Simulation summary

perovskite-phase BaTiO3 with 1 aluminum substituted for titanium and 1 hydrogen interstitial for every 8 formula units, minimum-energy configuration among those sampled, fully optimized, P1 symmetry, a ≤ b ≤ c in pseudocubic notation | PBEsol on r2SCAN+rVV10 geometries (remark: not checked against measurements) | mean Al Born charge Z* parallel to a: 4.18 e | mean Born effective charge Z*bb of Al: 4.24 e | average dynamical effective charge of aluminum in the c direction: 3.64 e | mean O Born charge Z* parallel to a: -3.02 e | mean Born effective charge Z*bb of O: -2.84 e | average dynamical effective charge of oxygen in the c direction: -2.81 e